DFT results

A Zn-site vacancy in ordered Cd0.5Zn0.5Te (#115) (at the chemical potential limit most favorable to the defect) was studied in r2SCAN+rVV10 with HSE06 band edges, where its energy of formation for net charge +2 with the electron chemical potential at the VBM equals 1.85 eV, its energy of formation for net charge 0 with the electron chemical potential at the VBM equals 1.83 eV, its energy of formation for net charge -1 with the electron chemical potential at the VBM equals 1.87 eV and its energy of formation for net charge -2 with the electron chemical potential at the VBM equals 2.47 eV.